formula	case	functional	result
transition state 2 of the aqueous-phase In(OH)$_{2}$(H$_{2}$O)-PH$_{2}$ + HBr reaction (In–P scission, cluster model of InP)	3 further explicit waters, etchant at 1 mol/L, its parts already together, a path on which the metal first binds the new group; at this point: In-O forms, In-P breaks and H transfer	ωB97M-V/SMD//B3LYP-D4	In-P Wiberg bond order (bond to the leaving group) 0.18; intrinsic atomic orbital charge on the central In 1.37 e; intrinsic atomic orbital charge on the leaving P -0.60 e; In-O Wiberg bond order (forming bond) 0.29
second transition state for In–P bond breaking in aqueous InP etching by H2O with the aid of NH$_{3}$ (cluster model In(OH)$_{2}$(H$_{2}$O)-PH$_{2}$)	3 further explicit waters, etchant at 1 mol/L, hydrolysis; at this point: In-P breaks	ωB97M-V/SMD//B3LYP-D4	In-P Wiberg bond order (bond to the leaving group) 0.17; intrinsic atomic orbital charge on the central In 1.53 e; intrinsic atomic orbital charge on the leaving P 0.10 e